Simulation summary

compound, symmetry, case, theory, result
FePtNi, I4mm, -, PBE, Fermi velocity averaged over the Fermi surface 2.927 10⁵ m/s; maximum site-projected spin moment 2.985 μ_B
In4PAsSb2, I-4, +1.5% biaxial strain in the (001) plane, PET-OMat-S (machine-learned potential), volume per atom 32 Å³ per atom
Se5Te, "C2, No. 5", ε_biax = +1.5% in the (010) plane, PBE+D3(BJ), longest Te bond length in the first coordination shell 2.675 Å; out-of-plane strain ε⊥ for the (010) orientation -1.341 %
intermetallic HfHg2, "Fd-3m, No. 227", -, r2SCAN, density of states within about 0.2 eV of the Fermi energy 0.957 states/eV per atom
PbGeSSe, "Pmm2, No. 25", same cell size and shape as PbSnSSe, PBE, calculated band gap 0.4 eV
tetragonal TiBaO3, "P4mm, No. 99", +1.2% strain applied along the [110] axis, PBEsol, mean transverse normal strain -0.398 %
Ga2InB2As5, "I-4m2, No. 119", -, PBEsol, B0 85 GPa
PdTeSe, P3m1, -1.5% biaxial strain in the (0001) plane, PBE, density of states within about 0.2 eV of the Fermi energy 0.460 states/eV per atom